Simulation summary

According to MACE-MPA-0 (machine-learned potential), calcium lanthanum zirconium oxide (CaLa₂ZrO₆) (#148) has a formation energy of -3.48 eV/atom.
At the PET-OMat-S (machine-learned potential) level, lutetium gallium aluminum nitride (Lu₃Ga₂Al₂N₇) (#160) shows a volume of 11.0 Å³/atom.
At the vdW-DF2 level, NbSi₃C₂Ge₂ (#115) shows a volume of 16.2 Å³/atom.
According to SOGGA, magnesium silver tin sulfide (MgAg₂SnS₄) (#111) has a hole mass (harmonic mean over directions) of 0.287 m_e.